- HfNi6Sc3Zr2 [No. 12], +1% biaxial strain in the (001) plane: r2SCAN+rVV10 volume 15.9 Å³ per atom